Computed values

## MgPd2Sn2 (space group Pmmn)
DFT (r2SCAN) results
compression modulus: 99 GPa

## Cs3AgSn4 (space group Pmmn), (100) surface
r2SCAN+rVV10 results
surface energy γ: 0.32 J m-2

## (20-1) Cu2ScO4 surface (space group C2/c)
DFT (r2SCAN) results
surface energy γ: 1.47 J m-2

## Ba3Ag2S4 (space group C2/m), neutral silver vacancy, μ_Ag at the Ag-rich limit
DFT (r2SCAN) results
formation enthalpy: 1.25 eV